First-principles data

Calculations on the reaction O(surface) + H2S(g) → S(surface) + H2O(g) on originally bare a-HfO₂ slab with 2.5 S atoms/nm² substituted on O sites (lateral cell area of 1.20 nm²) with rev-vdW-DF2//r2SCAN+rVV10 (remark: not checked against measurements; a rebuilt layer, which a real surface needn't reach; one patch of a glass that a learned potential made) yield an average reaction energy from zero to this coverage of -0.08 eV and an average reaction energy from 0.8 per nm² to this coverage of 0.04 eV. With ωB97M-V//ωB97X-D3(BJ), we obtain for the gas-phase proton-transfer reaction AlF₃ + N₂H₄ → Al(NH₂NH)F₂ + HF a H(products) − H(reactants) at 298 K of 64.0 kJ mol⁻¹, a ΔGr at 1 bar and 100 °C of 67.3 kJ mol⁻¹, a ΔGr at 1 bar and 200 °C of 67.8 kJ mol⁻¹, a ΔGr at 1 bar and 300 °C of 68.1 kJ mol⁻¹ and a ΔGr at 1 bar and 400 °C of 68.2 kJ mol⁻¹.